Q: What does LDA give for TiSi (Cmmm) (+3% biaxial strain in the (001) plane)?
A: The lattice constant a is 3.695 Å, the lattice constant b is 4.210 Å, the lattice constant c is 3.672 Å, the density is 4.417 g/cm³, the mean distance to the nearest neighbour is 2.604 Å and the shortest distance from Si to its first shell of neighbours is 2.604 Å.
When unstrained TiSi (FeB type, Pnma) is measured, the density is 4.34 g/cm³.

Q: What does MACE-MPA-0 (machine-learned potential) give for BiSbSeTe₂ (No. 44)?
A: The formation energy is -0.08 eV/atom.

Q: What does MEAM (force field) give for Li7Mg (P-6m2)?
A: The volume is 20.6 Å³/atom.

Task: estimate the PET-OMAD-S (machine-learned potential) result for Ca₃AsPO₈ (No. 160) (+1% uniaxial strain along [11-20]).
Answer: energy relative to the unstrained cell 0.048 meV/atom and uniaxial stress, positive in tension 0.746 GPa